Simulation summary

MACE-MPA-0 (machine-learned potential) run on LiMgOs2O6 (space group R32) (remark: doubtful: the cell and its end members may not have kept one structure) finished: mixing enthalpy with respect to R-3c LiOsO3 and R-3c MgOsO3 = 3.443 meV atom⁻¹